At the HSE06 level, Ga₃P₂As in I-4m2, tetragonal shows a theoretical band gap of 2.17 eV.
At the PET-OMat-S (machine-learned potential) level, CaMgC₃ in Pmn2₁, orthorhombic shows a bulk modulus of 67 GPa.
According to r2SCAN, Mo₃N₂ in R-3m, rhombohedral has a density of states within about 0.2 eV of the Fermi level of 0.521 states/eV per atom.
At the OFR2 level, Ti3RuZn4 in P4/mmm (remark: doubtful: it includes the strain energy of another functional's geometry) shows an energy of formation of -0.26 eV/atom.